Crystal; Space group; System; Theory; Remark; Result
gas-phase dissociation MoO(Me-amd)⁻ → MoO + Me-amd⁻; -; Me-amd: N,N'-dimethylacetamidinato; ωB97M-V//ωB97X-D3(BJ); "not checked against measurements; a ground state's spin is unsure"; D(0 K) 3.25 eV
clean W(110) compared with amorphous SiO₂ with an OH density of 4.1 nm⁻²; -; "initial uptake of trichloro(cyclopentadienyl)hafnium after the inhibitor acetylacetone (enol) (100 Pa; a layer with a one-molecule gap in each cell wherever it stays), partial pressure of the precursor: 10 Pa"; transition-state theory on rev-vdW-DF2//r2SCAN+rVV10 (no better than guessing on published processes); "this method missed its lab check on sticking probabilities; first steps on ideal surfaces, not a film's selectivity; one patch of a glass that a learned potential made; the slab has a lower form; this approach missed its lab check on selectivity; uptake on SiO2 may be too low; uptake on W(110) may be too high"; "lg of the substrate-to-substrate uptake rate ratio, W(110) divided by SiO₂, T = 150 °C 2.3; lg of the substrate-to-substrate uptake rate ratio, W(110) divided by SiO₂, T = 250 °C 3.1"
O vacancy in a stack of amorphous Ta₂O₅ sandwiched between TiN(001) electrodes; -; 2.1 Å from the outermost electrode layer at interface 1, site with 2 Ta + 1 Ti nearest neighbours, areal density 8.6×10¹³ cm⁻²; LAK; "one site in one model; not checked against measurements"; "defect formation energy for electrons exchanged with the electrode Fermi level, with respect to O₂ molecules 6.10 eV; ΔE for O scavenging from this site into an inner N site of the electrode, displaced N towards or into the interface (negative if favourable) 6.65 eV; ΔE_scav for O from this site into a N vacancy already present in the electrode (< 0 favourable) 1.48 eV; segregation energy of this site's O to the nearer interface (negative = segregation favored) 2.67 eV"
P atom adsorbed on the Ir(211) surface; -; -; RPBE//rev-vdW-DF2; the same calculation in rev-vdW-DF2 missed its lab check; ΔE_form (ref. PH₃(g) and H₂(g)) -2.30 eV
amorphous In-Ga-Zn oxide (In:Ga:Zn = 10:1:1); -; 105 O atoms, defect-free, quenched sample 3; HSE06 on r2SCAN geometries; "such values missed their lab check; a learned potential made the glass"; "¹⁷O C_Q magnitude averaged over all sites 3.09 MHz; mean abs(C_Q) of ¹⁷O (29 sites, O–metal CN = 3) 4.67 MHz; mean abs(C_Q) of ¹⁷O (76 sites, O–metal CN = 4) 2.49 MHz"
HfO₂ (hafnium dioxide); #14; baddeleyite cell with a < b < c and monoclinic angle 100°, strained equibiaxially in tension in (010), out-of-plane dimension free to relax; PBEsol; past the first instability in r2SCAN; "true stress averaged over the two in-plane directions at ε_biax = 5% 14.3 GPa; true stress averaged over the two in-plane directions at ε_biax = 6% 15.7 GPa; true stress averaged over the two in-plane directions at ε_biax = 6.6% 15.9 GPa; true stress averaged over the two in-plane directions at ε_biax = 7% 15.9 GPa; true stress averaged over the two in-plane directions at ε_biax = 7.5% 15.4 GPa; true stress averaged over the two in-plane directions at ε_biax = 8% 14.5 GPa"
bare Cu(110) surface; -; "reaction [C4H9S]* + Hf(NMe2)4 → NMe2* + [C4H9S]Hf(NMe2)3 (Hf(NMe2)4 = tetrakis(dimethylamido)hafnium) at a full inhibitor layer of butanethiol (bound by BuSH → C4H9S* + ½ H2; 5.6 per nm²), less one molecule per cell,, A = 1.08 nm² per cell"; rev-vdW-DF2//r2SCAN+rVV10; "not checked against measurements; a surface atom is drawn up, over an unknown barrier"; reaction energy from the separated reactants to the separated products 1.99 eV
gas-phase reaction V(OEt)4 + NH3 → V(NH2)(OEt)3 + EtOH; -; -; r2SCAN-D4//PBE0-D3(BJ); not checked against measurements; molar enthalpy of reaction, Δ_rH_m, at 298 K 52.6 kJ/mol
gas-phase dissociation MoCpCl(CO) → MoCl(CO) + Cp; -; -; PBE0-D3(BJ)//ωB97X-D3(BJ); not checked against measurements; ΔE_diss(0 K) 3.72 eV
gas-phase reaction TaCl3(OH)2 → TaCl3(OH) + OH; -; -; a collision-limit estimate on CCSD(T)//PBE0-D3(BJ); not checked against measurements; "log10 of the upper-bound first-order rate constant (s⁻¹) in the high-pressure limit at 200 °C -29.9; log10 of the upper-bound first-order rate constant (s⁻¹) in the high-pressure limit at 300 °C -21.5; log10 of the upper-bound first-order rate constant (s⁻¹) in the high-pressure limit at 400 °C -15.6"
Mo; Im-3m; free-standing 1.27 nm diameter [110] nanowire, 36 atoms per repeat, 300 K, current along the wire; RPBE on rescaled r2SCAN geometries; "not checked against measurements; the k-mesh may miscount a channel"; "ballistic conductance Gb with EF shifted by -0.2 eV 7.97 G₀; ballistic conductance Gb with EF shifted by -0.1 eV 8.29 G₀; ballistic conductance Gb with EF shifted by +0.1 eV 12.0 G₀; ballistic conductance Gb with EF shifted by +0.2 eV 10.4 G₀"
freestanding (101)-oriented ZrO₂ thin film 6 cation layers thick, cut from the ferroelectric orthorhombic Pca2_1 phase; -; P ∥ c, 3 H₂O(ads) per face and 1 H⁺ transferred (+ face → − face) per 37 Å² cell; r2SCAN+rVV10; not checked against measurements; "average M–O_3c bond length on the positive polar face 2.10 angstrom; ⟨q_Bader⟩ of O_3c at the positive polar surface -1.33 e; mean bond distance to the cation for 1-coordinate OH on the positively polarised face 2.01 angstrom; mean q_Bader of OH bound to 1 cation (P+ surface) -0.67 e; mean distance from OH to its 2 neighboring cations at the surface with positive polarization charge 2.21 angstrom; ⟨q_Bader⟩ for OH coordinated by 2 cations on the positive polar face -0.70 e"
wurtzite zinc(II) oxide; -; O-site S next to Zn-site Sn, charge +2, atom: Sn with 4 O at 2.00 to 2.15 Å and 1 S at 2.41 Å, part of the defect; HSE06 ΔSCF on r2SCAN geometries; such values missed their lab check, which had only other elements; Sn 3d core-level binding energy shift relative to substitutional Sn on the Zn site in charge state +2 -0.60 eV
non-crystalline In–Ga–Zn oxide with [In]:[Ga]:[Zn] = 2:3:1; -; "O atom (bonded to 2 Ga; to 2 Ga and 1 Zn without the defect; 2.67 Å from the defect) at interstitial H (charge -1; as H on metal; nearest metals Ga at 1.6 Å, Zn at 1.7 Å, Ga at 2.5 Å, Ga at 3.0 Å and In at 3.0 Å)"; HSE06 on r2SCAN geometries; "such values missed their lab check; a learned potential made the glass; usually not the lowest form at this charge; includes a lasting rearrangement of the glass"; C_Q(¹⁷O) 4.79 MHz
zinc blende aluminium phosphide; #216; interstitial Si atom; DD-RSH-CAM; "a lower state may be missing; the guest may have taken a host atom's site; this method missed its lab check"; maximum stable charge state, q_max 4 e
gas-phase ion-pair process e⁻ + Hf(SiH₃)Cl₃ → HfCl₃⁺ + SiH₃⁻ + e⁻; -; -; B2GP-PLYP-D3(BJ)//ωB97X-D3(BJ); not checked against measurements; minimum energy thermochemically required for the reaction at 0 K 9.22 eV
isolated neutral Ag–Te diatomic system; -; lowest-lying state found, central collision (b = 0), energy in the centre-of-mass frame; scalar-relativistic r2SCAN; not checked against measurements; "closest-approach distance at 1 eV 1.991 angstrom; closest-approach distance at 3 eV 1.896 angstrom; closest-approach distance at 10 eV 1.713 angstrom; closest-approach distance at 30 eV 1.492 angstrom; closest-approach distance at 100 eV 1.227 angstrom; closest-approach distance at 300 eV 0.983 angstrom"
C₆H₆/Ru(0001) adsorption system; -; -; detailed balance with unit sticking on RPBE//rev-vdW-DF2; the same calculation in rev-vdW-DF2 missed its lab check on binding energies; "log10 of the desorption rate constant in s⁻¹ at 200 °C 9.6; log10 of the desorption rate constant in s⁻¹ at 300 °C 10.8; log10 of the desorption rate constant in s⁻¹ at 400 °C 11.6"
the gas-phase dissociative ionization e⁻ + SiOClBr → SiOBr⁺ + Cl + 2 e⁻; -; -; CCSD(T)//ωB97X-D3(BJ); not checked against measurements; minimum energy thermochemically required for the reaction at 0 K 13.25 eV
BP (boron monophosphide); #216; S_P at the (111) CTB, rotational twin, charge state +1; PBEsol on rescaled r2SCAN geometries (VASP); "not checked against measurements; uncertain by about 0.005 eV from the potential step across the fault"; "dopant segregation energy at the site closest to the fault plane, taken from the side of the polar fault with the lower dopant energy, negative values meaning segregation is favored 0.060 eV; dopant segregation energy at the most favorable site near the fault, taken from the side of the polar fault with the lower dopant energy, negative values meaning segregation is favored -0.003 eV"
PdAl₂; #225; r2SCAN-relaxed structure; r2SCAN + spin-orbit coupling + Boltzmann transport with a constant mean free path; the same calculation in r2SCAN missed its lab check; 295 K ordinary Hall coeff. (low field, − for electrons, + for holes) 0.539 ×10⁻¹⁰ m³/C
reaction GaHCl(g) + e⁻ → GaH⁻(g) + Cl(g); -; -; CCSD(T)//ωB97X-D3(BJ); not checked against measurements; minimum energy thermochemically required for the reaction at 0 K 2.73 eV
α-germanium; -; interstitial Ni atom, neutral charge state; r²SCAN; rough, as an atom is too loosely held to be harmonic; Ni–Ge stretching force constant for the 6 nearest Ge neighbors 3.0 eV/Å²
layered hexagonal (held flat) AlN with Sc on 50% of the cation sites; -; clamped to the wurtzite phase's (0001) plane at 0% biaxial strain, one quasi-random Al24Sc24N48 cell; r2SCAN+rVV10; not checked against measurements; energy relative to the wurtzite film 76.9 meV per formula unit
p(2×2) asymmetric-dimer reconstruction of clean Si(100); -; "Ti atom (in Br3Ti; bonded to 3 Br, and to 4 Si of the surface) of reacted TiBr4 (split into Br3Ti (on Si) and Br (on Si)), surface concentration Γ = 0.85 nm⁻²"; r2SCAN on r2SCAN+rVV10 geometries; "other products may be lower; less sure, as electrons probably drifted into a level that the hole pulls down"; "final-state partial charge on Ti from Bader analysis, including the charge of the core hole 1.21 e; core-hole-induced increase in the adsorbate's Bader electron count (overestimates CT) 0.99"
NbAs (niobium monoarsenide); #109; free-standing (001) slab, 0.59 nm thick,, asymmetric slab of 4 atomic layers, ordered Cl adlayer (8.3 atoms/nm²) on the Nb-terminated top surface; r²SCAN; "not checked against measurements; for the clean film: magnetic here, unlike the bulk, perhaps spuriously"; surface binding energy per adsorbed Cl atom with respect to ½ Cl₂ (negative if favourable, not ZPE-corrected) -3.35 eV
gas-phase abstraction CuCl + H → Cu + HCl; -; -; transition-state theory with Eckart tunneling on r2SCAN-D4//ωB97X-D3(BJ); "not checked against measurements; in ωB97M-V at 300 °C it's limited by collisions, so only an upper bound; overstated, as the saddle lies below the reactants"; "log10 k_HPL at 100 °C (k in cm³/molecule/s) -8.7; log10 k_HPL at 200 °C (k in cm³/molecule/s) -8.6; log10 k_HPL at 300 °C (k in cm³/molecule/s) -8.6; log10 k_HPL at 400 °C (k in cm³/molecule/s) -8.5"
bare W(110) surface; -; "reaction Hf(MeCp)2Me(OMe) → C14H19HfO* + H* (by C-H scission; Hf(MeCp)2Me(OMe) = methoxo(methyl)bis(methylcyclopentadienyl)hafnium) at a full inhibitor layer of butanal (bound by butanal → C4H7O* + ½ H2; 4.0 per nm²), A = 1.48 nm² per cell"; rev-vdW-DF2//r2SCAN+rVV10; "not checked against measurements; a product has no bond to the surface, and might desorb"; reaction energy before product desorption, relative to the separated reactants 0.51 eV
InGaZnO4; P2/m; Hg on Ga's site, Ga and Zn ordered in rows, charge 0, spin 1/2, about Cs symmetry, nucleus: O with 1 Ga at 1.93 Å, 2 Zn at 2.07 Å and 1 Hg at 2.18 Å, with the most spin; HSE06; -; p-orbital spin population in the atom's PAW sphere 0.231 electrons
amorphous In-Zn oxide (In:Zn = 1:3); -; "O atom (of a hydroxyl; neighbours Zn at 1.98 Å (which has 4 O), In at 2.17 Å (5 O), Zn at 2.33 Å (5 O); H at 0.996 Å; 1.0 Å from the defect) at interstitial H (charge +1; as a hydroxyl; nearest metals Zn at 2.5 Å, In at 2.6 Å, Zn at 2.6 Å, Zn at 2.6 Å and Zn at 2.6 Å), 1 eV broadening, energy scale calibrated to ZnO's measured peak"; r2SCAN with half a core hole; "not checked against measurements; a learned potential made the glass"; "maximum cross-section σ_max of the 1st of 2 O K-edge absorption peaks 1.07 Mb; O K-edge XAS peak cross-section (peak 2 of 2) 1.54 Mb"
Al_6 cluster adsorbed on Rh(111); -; most stable configuration found, no reaction with the surface; r2SCAN+rVV10; "this method missed its lab check; a larger cell may hold a lower, longer shape; the program warned about an electronic state; the slab's magnetism may be an artefact"; "Eb/n relative to isolated adatoms (positive = attractive) 0.22 eV; single-atom removal energy, referenced to an isolated adatom on the surface 0.45 eV; energy per metal atom referenced to the bulk phase of the metal -1.23 eV; cluster binding energy per atom with respect to atoms in vacuum (> 0 if bound) 4.97 eV; splitting energy into 4-atom + 2-atom adsorbed clusters 0.69 eV; splitting energy into 3-atom + 3-atom adsorbed clusters 0.42 eV"
oxidation of the Si–Si bond in the silicon cluster model Si(SiH₃)₃–SiH₃ by aqueous peracetic acid; -; +3 explicit H2O, 1 M etchant, 1-step oxidation; ωB97M-V/C-PCM//B3LYP-D4; this method missed its lab check; "Gibbs free energy barrier at 25 °C (largest rise from the reactants or any preceding minimum) 127.4 kJ/mol; log10 k (Eyring, per bond, k in s⁻¹, 25 °C, 1 M etchant) -9.5"